Simulation summary

Crystal; Symmetry; System; Method; Remark; Result
LaNiGe; P4/nmm; neutral interstitial La, 24-atom cell, chemical potentials of the pure elements; MS-B86bl; doubtful: it includes the strain energy of another functional's geometry; defect formation energy 2.22 eV
ordered Ge0.4Si0.6; I41; neutral Li interstitial defect, in the germanium-rich limit, using a cell of 40 atoms; LDA; doubtful: it includes the strain energy of another functional's geometry; defect formation energy 0.04 eV
Ti5Ni7(10-10); P-3m1; 8.2 Å thick layer; HISS; -; computed bandgap 0.00 eV
ordered Sc0.25In0.25Al0.5N; C2/m; -; HISS; -; computed minimum direct band gap 3.890 eV
BiSb7O14; P1; -; PBEsol; -; optical transition energy (median) 5.998 eV
IrB2 (iridium diboride); Pmmn; (100)-oriented surface, 6.3 Å thick layer; HSE06; doubtful: it includes the strain energy of another functional's geometry; specific surface energy 1.93 J m⁻²
ordered Cd0.5Hg0.5S0.5Se0.5(11-20); P3m1; 6.4 Å thick layer; HSE06; -; computed minimum direct band gap 2.346 eV
VWAl; P3m1; -; PBEsol; -; bulk modulus K 207 GPa
In3Ga3STe5; Cm; 2D slab, 1L nanosheet; HSE06+D3(BJ); doubtful; electron affinity χ 3.72 eV
orthorhombic copper cadmium germanium sulfide; -; Br incorporated on the S sublattice (site 2 of 3), 1/16 substitution; PBEsol+D3(BJ); doubtful: it includes the strain energy of another functional's geometry; substitution energy 1.08 eV
trigonal Fe3B7O13Cl boracite; -; neutral B vacancy (site 3 of 3), 48-atom cell, chemical potentials of the pure elements; HSE06; doubtful: it includes the strain energy of another functional's geometry; defect formation energy 7.33 eV
NiAgCu5; I4mm; neutral Cu vacancy (site 4 of 5), 35-atom cell, chemical potentials of the pure elements; r²SCAN+SOC; doubtful: it includes the strain energy of another functional's geometry; defect formation energy 0.93 eV
AlB2-type niobium diboride; P6/mmm; neutral C interstitial defect, in the niobium-rich limit, using a cell of 24 atoms; optB88-vdW; doubtful: it includes the strain energy of another functional's geometry; defect formation energy 6.39 eV
Ta3Mo4(0001); R-3m; 6.5 Å thick layer; HSE06; -; electron work function 3.64 eV
ordered Sn0.2Ge0.8S0.4Te0.6; Cm; neutral Te vacancy (site 2 of 3), 30-atom cell, chemical potentials of the pure elements; HSE06; doubtful: it includes the strain energy of another functional's geometry; defect formation energy 1.39 eV
ordered Sn0.2Ge0.8; Cm; Bi incorporated on the Sn sublattice (site 1 of 2), 1/6 substitution; r2SCAN; -; substitution energy 1.05 eV